Calculated properties

## (100)-oriented BaRuIrAs2 surface (I-4m2), 6.1 Å film
r²SCAN results
surface energy γ: 1.28 J/m2

## Zr2CoSi (Pmc21), (010) surface, 15.9 Å film
r2SCAN+rVV10 results
surface energy γ: 2.32 J/m2

## TaRuCo2 (I4/mmm), (100) surface, 5.5 Å film
HSE results
remark: doubtful: it includes the strain energy of another functional's geometry
surface energy γ: 3.37 J/m2

## Th2N2S (P-3m1), (11-20) surface, 4.0 Å film
r²SCAN results
surface energy γ: 1.22 J/m2

## HfPtPd2 (I4/mmm), (100) surface, 7.9 Å film
PET-OMat-S (machine-learned potential) results
surface energy γ: 1.87 J/m2

## (110)-oriented Sc3Zn2Ga surface (P4/mmm), 9.3 Å film
r²SCAN results
surface energy γ: 1.42 J/m2

## (110)-oriented Mg2AuAg surface (Fm-3m), 6.9 Å film
EAM (force field) results
surface energy γ: 0.72 J/m2

## (100)-oriented GaAl2N3 surface (C2/m), 6.2 Å film
HSE results
surface energy γ: 1.22 J/m2

## (010)-oriented Sc2ZrNiAu2Al3 surface (Amm2), 18.7 Å film
GGA-PBEsol results
surface energy γ: 1.80 J/m2

## Sc2AlNbO7 (Cm), (010) surface, 13.3 Å film
GGA-PBEsol results
surface energy γ: 1.24 J/m2

## Ru4Ir (R-3m), (10-11) surface, 4.6 Å film
BEEF-vdW results
remark: doubtful: it includes the strain energy of another functional's geometry
surface energy γ: 2.95 J/m2

## NiAsS (Pca21), (010) surface, 11.2 Å film
r2SCAN+rVV10 results
remark: doubtful: it includes the strain energy of another functional's geometry
surface energy γ: 0.95 J/m2

## (10-10)-oriented Ni6Cu3Sn2Sb surface (P-3m1), 3.6 Å film
HSE results
remark: doubtful: it includes the strain energy of another functional's geometry
surface energy γ: 1.56 J/m2

## CaMg6Zn6 (P6/mmm), (10-11) surface, 4.2 Å film
GAM results
remark: doubtful: it includes the strain energy of another functional's geometry
surface energy γ: 1.07 J/m2

## (010)-oriented RhPtGe2 surface (Pmn21), 11.1 Å film
HSE results
remark: doubtful: it includes the strain energy of another functional's geometry
surface energy γ: 2.16 J/m2

## (110)-oriented AgAsO3 surface (C2/m), 8.2 Å film
r²SCAN results
remark: doubtful: it includes the strain energy of another functional's geometry
surface energy γ: 0.69 J/m2

## (11-20)-oriented CoPdGe2Si2 surface (R3m), 4.0 Å film
vdW-DF-cx results
remark: doubtful: it includes the strain energy of another functional's geometry
surface energy γ: 1.29 J/m2

## (100)-oriented ordered Mg0.4Hg0.2Zn0.4Te surface (Imm2), 8.9 Å film
GGA-PBEsol results
surface energy γ: 0.30 J/m2

## (100)-oriented BaLaFeO4 surface (I4mm), 3.8 Å film
r²SCAN results
surface energy γ: 0.75 J/m2

## (0001)-oriented Ti6Al2O surface (P-3m1), 9.3 Å film
vdW-DF-C09 results
remark: doubtful: it includes the strain energy of another functional's geometry
surface energy γ: 2.66 J/m2

## (100)-oriented Y2InSn2 surface (P4/mbm), 7.7 Å film
r2SCAN+D3(BJ)-ATM results
surface energy γ: 0.89 J/m2

## (11-20)-oriented PtPdSi4 surface (R-3m), 4.1 Å film
LDA results
remark: doubtful: it includes the strain energy of another functional's geometry
surface energy γ: 1.37 J/m2

## Bi3GaO6 (P21/c), (001) surface, 8.1 Å film
r²SCAN results
surface energy γ: 0.28 J/m2

## (110)-oriented Fr4HfTe4 surface (I-42m), 16.4 Å film
PET-MAD-S 1.6+D3(BJ) (machine-learned potential) results
surface energy γ: 0.25 J/m2